Relaxed structures from a DFT study of Br at the Σ5 (310)[001] symmetric tilt grain boundary in fcc Cu

They can include metastable forms and reference structures, such as a clean host or a free molecule. Learned potentials proposed many of the starting structures, and made any amorphous part.

A slab (Cu160), relaxed in r2SCAN with the first 24 atoms held:
160
Lattice="7.1513 5.6536 0 -7.1513 5.6536 0 0 0 35.08" pbc="T T F"
Cu -0.896 1.426 16.55
Cu -4.472 7.081 16.55
Cu -0.896 7.08 16.55
Cu 2.679 7.08 16.55
Cu -2.684 3.153 16.962
Cu 0.891 3.153 16.962
Cu -2.684 8.807 16.962
Cu 0.891 8.807 16.962
Cu 0.891 0.918 18.105
Cu -4.472 4.739 18.09
Cu -0.896 4.739 18.09
Cu 2.679 4.74 18.09
Cu -2.684 6.572 18.105
Cu 0.891 6.572 18.105
Cu 4.467 6.572 18.105
Cu -0.896 10.393 18.09
Cu -2.684 3.146 19.253
Cu 0.891 3.147 19.253
Cu -2.684 8.8 19.253
Cu 0.891 8.8 19.253
Cu -0.896 1.416 19.671
Cu -4.472 7.071 19.671
Cu -0.896 7.07 19.671
Cu 2.679 7.07 19.671
Cu -0.89 7.072 5.482
Cu -4.469 4.869 6.49
Cu -0.891 4.867 6.467
Cu 2.688 4.869 6.491
Cu -0.89 10.492 6.479
Cu 0.891 0.87 6.992
Cu -2.698 6.539 6.966
Cu 0.917 6.538 6.967
Cu 4.479 6.523 6.992
Cu -0.89 2.567 7.473
Cu 2.677 2.564 7.477
Cu 2.693 8.217 7.477
Cu -0.891 8.251 7.513
Cu -2.676 4.23 8.015
Cu 0.895 4.229 8.015
Cu 4.463 4.236 8.022
Cu 0.908 9.89 8.022
Cu -4.459 5.984 8.627
Cu -0.891 5.975 8.648
Cu 2.677 5.984 8.627
Cu 6.26 5.975 8.623
Cu 0.896 2.022 9.19
Cu -2.685 7.678 9.2
Cu 0.902 7.678 9.2
Cu 4.472 7.675 9.189
Cu -0.892 3.708 9.741
Cu -4.467 3.708 9.752
Cu 2.683 3.708 9.752
Cu -0.892 9.364 9.755
Cu -6.253 5.394 10.311
Cu -2.683 5.394 10.309
Cu 0.899 5.394 10.308
Cu 4.469 5.394 10.311
Cu -0.892 1.435 10.876
Cu -4.472 7.09 10.886
Cu -0.892 7.096 10.884
Cu 2.688 7.09 10.886
Cu -2.677 3.134 11.448
Cu 0.892 3.135 11.448
Cu -2.682 8.788 11.46
Cu 0.897 8.788 11.46
Cu -4.467 4.827 12.017
Cu -0.892 4.829 12.012
Cu 2.682 4.828 12.017
Cu -0.893 10.483 12.015
Cu 0.892 0.864 12.578
Cu -2.68 6.517 12.574
Cu 0.894 6.517 12.573
Cu 4.473 6.517 12.578
Cu -0.894 2.562 13.143
Cu 2.678 2.564 13.144
Cu -0.893 8.219 13.146
Cu 2.685 8.217 13.144
Cu -2.681 4.261 13.718
Cu 0.891 4.262 13.718
Cu 4.469 4.263 13.72
Cu 0.893 9.917 13.72
Cu -4.47 5.955 14.282
Cu -0.896 5.955 14.283
Cu 2.679 5.955 14.282
Cu 6.256 5.954 14.286
Cu 0.891 1.977 14.825
Cu -2.685 7.632 14.821
Cu 0.893 7.632 14.821
Cu 4.468 7.631 14.826
Cu -4.471 3.719 15.404
Cu -0.896 3.718 15.403
Cu 2.679 3.719 15.404
Cu -0.896 9.372 15.405
Cu -6.257 5.38 16.007
Cu -2.683 5.38 16.005
Cu 0.892 5.38 16.005
Cu 4.466 5.379 16.006
Cu -6.261 5.373 20.2
Cu -2.686 5.373 20.199
Cu 0.894 5.373 20.198
Cu 4.467 5.373 20.2
Cu -4.473 3.713 20.802
Cu -0.897 3.714 20.8
Cu 2.68 3.712 20.804
Cu -0.896 9.364 20.807
Cu 0.892 1.97 21.394
Cu -2.683 7.623 21.393
Cu 0.893 7.623 21.392
Cu 4.468 7.624 21.393
Cu -4.471 5.946 21.933
Cu -0.894 5.944 21.928
Cu 2.682 5.945 21.933
Cu 6.257 5.944 21.933
Cu -2.684 4.258 22.486
Cu 0.895 4.258 22.487
Cu 4.471 4.255 22.491
Cu 0.893 9.909 22.491
Cu -0.894 2.564 23.062
Cu 2.683 2.56 23.068
Cu -0.894 8.21 23.072
Cu 2.68 8.214 23.068
Cu 0.892 0.859 23.637
Cu -2.68 6.515 23.637
Cu 0.891 6.515 23.636
Cu 4.47 6.513 23.637
Cu -4.472 4.824 24.198
Cu -0.895 4.827 24.192
Cu 2.683 4.824 24.198
Cu -0.895 10.47 24.201
Cu -2.684 3.132 24.759
Cu 0.895 3.132 24.759
Cu -2.676 8.78 24.767
Cu 0.886 8.781 24.767
Cu -0.894 1.442 25.319
Cu -4.471 7.095 25.331
Cu -0.894 7.105 25.347
Cu 2.682 7.096 25.33
Cu -6.265 5.406 25.89
Cu -2.683 5.42 25.891
Cu 0.895 5.42 25.891
Cu 4.477 5.406 25.89
Cu -4.468 3.713 26.439
Cu -0.893 3.701 26.432
Cu 2.683 3.713 26.439
Cu -0.892 9.33 26.509
Cu 0.89 1.953 27.055
Cu -2.649 7.633 27.075
Cu 0.865 7.634 27.074
Cu 4.477 7.607 27.055
Cu -0.893 5.93 27.558
Cu 6.259 5.938 27.589
Cu -4.446 5.959 27.599
Cu 2.661 5.96 27.599
Cu -2.672 4.255 28.072
Cu 0.887 4.255 28.072
Cu 4.452 4.276 28.056
Cu 0.915 9.93 28.056
Cu -0.892 2.595 28.576
Cu 2.667 2.606 28.562
Cu 2.699 8.259 28.563
